Simulation summary

Compound  Space group  Functional  Remark  Excess enthalpy over a mechanical mixture of Pmm2 In<sub>3</sub>GaAs<sub>2</sub>Sb<sub>2</sub> and Pmm2 In<sub>3</sub>GaAs<sub>2</sub>P<sub>2</sub> [meV per atom]
In6Ga2As4Sb3P  Fmm2  CAM-B3LYP  doubtful: it includes the strain energy of another functional's geometry  4.994